According to PBE+D3(BJ), TaTiSe₄ (space group P6̄m2, no. 187) (remark: without LO-TO splitting) has a highest Γ-point phonon frequency of 312 cm-1.
According to PBEsol, YAlGa₂N₄ (space group I4̄, no. 82) (ε_[001] = +0.8%, uniaxial) has a calculated band-gap energy of 2.00 eV.
According to WC, Y₆AlC₂Pb (space group P4/mmm, no. 123) (-3% equibiaxial strain in (001)) has an atomic volume of 21.6 A^3/atom.
At the rigid-ion Morse (force field) level, cubic perovskite SrTiO₃ (-1.5% equibiaxial strain in (111)) shows an E_strained − E_unstrained of 6.674 meV per atom and an average in-plane stress (tensile positive) of -6.063 GPa.